First-principles data

r2SCAN meta-GGA run on InLaSeTe in #160 finished: mean electron mass = 0.89 m_e
vdW-DF-cx run on SbInO3 in #62 finished: mean electron mass = 0.71 m_e
r2SCAN meta-GGA run on Na2AgBiS4 in I-4 finished: mean electron mass = 0.34 m_e
vdW-DF-cx run on Li2HCl in R-3m, +2% biaxial strain in the (0001) plane finished: mean electron mass = 0.49 m_e
DFT-LDA run on SrB2PtO6 in #148 finished: mean electron mass = 2.53 m_e
r2SCAN meta-GGA run on LaPbPSe in #160 finished: mean electron mass = 0.61 m_e
WC run on LiCs2NF6 in #225, under an applied pressure of 9 GPa finished: mean electron mass = 1.79 m_e
SCAN run on potassium gallium lead sulfide KGaPbS4 in #82, in the unit cell of KGaSnS4 (remark: doubtful) finished: mean electron mass = 0.72 m_e
DFT (PBEsol) run on beta-cristobalite silicon(IV) oxide in #122, +2.25% shear, axes [100] and [001] finished: mean electron mass = 0.55 m_e; vs measured: SiO2 (amorphous): electron mass = 0.5 m_e (film, tunnelling effective mass, thermally grown thin oxide, Fowler-Nordheim tunnelling)
r2SCAN meta-GGA run on Zn3Mg3S4Se2 in #156, [1-100] axis strained uniaxially by -1% finished: mean electron mass = 0.21 m_e
DFT (PBEsol) run on barium lead sulfide BaPb3S4 in #123 finished: mean electron mass = 0.17 m_e
PBEsol+D3(BJ) run on Li12As2BiP in Imm2, -1.2% uniaxial strain along [010] (remark: doubtful: the gap is so narrow that the bands may be inverted) finished: mean electron mass = 0.28 m_e
r2SCAN meta-GGA run on indium aluminum nitride In2Al3N5 in #12, (001) plane strained biaxially by +2% (remark: doubtful) finished: mean electron mass = 0.33 m_e
GFN1-xTB (tight binding) run on TiSSe in #24, [010] axis strained uniaxially by +2% (remark: doubtful: it relaxed to a cell whose proportions differ from the given one's by over 8%) finished: mean electron mass = 2.95 m_e
DFT (PBEsol) run on Mg2Cd5S7 in R3m finished: mean electron mass = 0.16 m_e
r2SCAN meta-GGA run on ilmenite cadmium metastannate, [1-100] axis strained uniaxially by +1.2% finished: mean electron mass = 0.20 m_e
r2SCAN meta-GGA run on magnesium copper hafnium telluride MgCu2HfTe4 in #121 finished: mean electron mass = 0.45 m_e
r2SCAN+D3(BJ) run on C4H6N2Te4 in #2, under an applied pressure of 1 GPa finished: mean electron mass = 1.07 m_e
DFT (PBEsol) run on alpha-Zn3P2 in P42/nmc, +2.4% uniaxial strain along [001] (remark: doubtful: the gap is so narrow that the bands may be inverted) finished: mean electron mass = 0.17 m_e
r2SCAN meta-GGA run on zinc tin sulfide ZnSnS3 in #148 finished: mean electron mass = 0.19 m_e
MS1 run on YSiO in #166 finished: mean electron mass = 0.81 m_e
v2-sregTM run on lithium rhodium selenide LiRhSe2 in #166 (remark: doubtful) finished: mean electron mass = 0.64 m_e
DFT (PBEsol) run on BaMoO4 in I41/amd finished: mean electron mass = 1.09 m_e
HSE06 hybrid DFT run on SnLi2GeS4 in #8, (100) plane strained biaxially by -0.5% finished: mean electron mass = 0.46 m_e